First-principles data

PBEsol ΔSCF on r2SCAN+rVV10 geometries gives an N atom (in NH2; bonded to 2 H, and to 3 Ti of the surface) of the adsorbed product of the step NH3 → NH2* + H* (NH3 dissociates at a bond to H) on bare Ti(0001) (coverage 0.84 per nm²) (remark: its lab check passed, but had no case like this; the product may have lower forms) a BE(N 1s) relative to the Fermi edge with single-line experimental calibration of 398.54 eV.